Computed values

With HSE06, we obtain for ScPd5P (space group P4/mmm) a calculated bandgap of 0.00 eV. Calculations on BaHg₂TcF₈ (space group P1̄, triclinic) with r²SCAN shifted to the HSE06 gap yield a refractive index at 589 nm in a direction 31° from the b axis of 1.60, a refractive index at 589 nm in a direction 37° from the a axis of 1.62 and a 589 nm refractive index for polarization 36° off the c-axis of 1.81. Calculations on Rb₂Pt₃PuO₁₂ (space group R3̄m, rhombohedral) with r2SCAN yield a DOS at the Fermi level (SOC included) of 0.19 per eV per atom. With r2SCAN, we obtain for Sc₅CoRh₂ (space group Pbam, orthorhombic) a N(EF) of 0.42 per eV per atom. Calculations on Hf2N (space group Pnnm) with r2SCAN yield a reflectance at a wavelength of 450 nm of 39 %, a reflectance at a wavelength of 550 nm of 40 %, a reflectance at a wavelength of 633 nm of 47 % and a reflectance at a wavelength of 650 nm of 48 %. With r²SCAN+U, we obtain for α-SrCr₂O₄ an average Sr Bader charge of 1.62 e, an average Cr Bader charge of 1.82 e and an average O Bader charge of -1.32 e. Calculations on Sc₂TiAuN (space group P4/mmm, tetragonal) with r2SCAN yield a calculated band gap with SOC of 0.00 eV. Calculations on SrPd (space group Cmcm, orthorhombic) with r2SCAN yield an enthalpy of formation of -0.61 eV/atom. With r2SCAN, we obtain for CuAgZn5 (space group P4/mmm) a Bader volume averaged over Cu sites of 13.8 Å3, a Bader volume averaged over Ag sites of 17.5 Å3 and a Bader volume averaged over Zn sites of 14.7 Å3. Calculations on CsEuO₂ (space group P6₃/mmc, hexagonal) with r2SCAN yield an n-type DOS effective mass of 3.7 mₑ, an effective density of states at the conduction band edge at 300 K of 1.8e+20 per cm³, an energy offset of the next same-spin conduction band of 0.00 eV, a separation between Ec↑ and Ec↓ of 2.19 eV, a hole effective mass mh* of 2.4 mₑ and a valence band DOS mass of 4.6 mₑ. Calculations on Sr₂ClF₃ (space group P3̄m1, trigonal) with r2SCAN yield a CBM effective mass of 0.51 mₑ. Calculations on Mg₂PaOsO₈ (space group Cmmm, orthorhombic) with r2SCAN yield an enthalpy of formation of -2.48 eV/atom. With r2SCAN, we obtain for quaternary Heusler VFeCoAl (space group F4̄3m, cubic) a number of electrons in occupied 3p states per Al atom of 2.7 and a barycentre of the filled part of the Al 3p band referenced to the Fermi energy of -3.74 eV. With HSE06, we obtain for Ca2PdGe (space group Amm2) a calculated bandgap of 0.00 eV. With r²SCAN+rVV10, we obtain for K₃CeSn₂Se₆ (space group C2/m, monoclinic) an optical absorption per unit volume of a small spherical particle in water between 400 and 700 nm of 6.1 μm²/μm³ and an optical absorption per unit volume of a small spherical particle in water between 700 and 1350 nm of 6.5 μm²/μm³. Calculations on Hf2Ta2Ru (space group I4/mmm) with r2SCAN yield an average volume per atom of 18.3 Å3/atom. Calculations on Zr₆CrTe₂ (space group P6̄2m, hexagonal) with r2SCAN yield a Drude plasma frequency of 2.04 eV, a Fermi-surface rms average of vF of 2.28 ×10⁵ m/s, an interconnect figure of merit ρλ of 29.6 ×10⁻¹⁶ Ω m², a minimum plasma frequency of 1.30 eV, a maximum plasma frequency of 3.02 eV and a resistivity × MFP along the best axis of 14.6 ×10⁻¹⁶ Ω m². Calculations on Rb₄U₃Si₄O₁₇ (space group C2/m, monoclinic) with HSE06 yield a calculated minimum direct band gap of 2.50 eV. With r2SCAN, we obtain for BaHfRuO₆ (space group P312, trigonal) a Ru-projected spin moment magnitude from a calculation with spin-orbit coupling of 1.05 μ_B and a total ms (with SOC) of 1.99 μB per formula unit. Calculations on La₃Mg₃IrPt₂ (space group P6̄2m, hexagonal) with r2SCAN yield a number of electrons in occupied 5d states per Pt atom of 9.0 and a barycentre of the filled part of the Pt 5d band referenced to the Fermi energy of -3.47 eV. Calculations on HfIr₃Zn₂ (space group Cmmm, orthorhombic) with r2SCAN yield a reflectance at a wavelength of 450 nm of 48 %, a reflectance at a wavelength of 550 nm of 48 %, a reflectance at a wavelength of 633 nm of 48 % and a reflectance at a wavelength of 650 nm of 49 %. With r2SCAN, we obtain for YCu₃P₂ (space group C2/m, monoclinic) a real part of the relative permittivity at 633 nm of 7.8 and an imaginary dielectric function ε2(633 nm) of 18. With r2SCAN, we obtain for Ca₂MgAu₂Ga₃ (space group Cm, monoclinic) an imaginary part of the dielectric constant due to interband transitions at 3 eV of 14 and an imaginary part of the dielectric constant due to interband transitions at 5 eV of 4.6. With r²SCAN+rVV10, we obtain for BiAuIn₄Se₈ (space group R3m, rhombohedral) an enthalpy of formation of -0.52 eV/atom.